compound	functional	remark	Φ_m,eff [eV]
crystalline TiN on a-HfSiO4, interfacial oxygen 2 nm⁻²	r²SCAN	a learned potential made the glass; this method failed its lab check	4.676
crystalline NiTc on amorphous HfO2 with 4.5 O/nm² between them	r²SCAN	a learned potential made the glass; this method failed its lab check	4.745